First-principles data

InGaZnO4 in the amorphous phase, O atom (bonded to 2 In and 1 Ga; 2.81 Å from the defect) at an O vacancy (charge +2; the missing O was bonded to 2 In and 1 Ga; nearest metals Ga at 2.1 Å, In at 2.5 Å, In at 2.5 Å, Ga at 2.6 Å and Ga at 3.3 Å)
functional: LAK on r2SCAN geometries
remark: such values missed their lab check; a learned potential made the glass
¹⁷O quadrupolar coupling constant C_Q: 3.64 MHz